Simulation summary

a W3Nb4(0001) slab (space group R-3m, no. 166) (d_slab = 13.0 Å) was studied in GGA-PBEsol, where its work function equals 4.25 eV.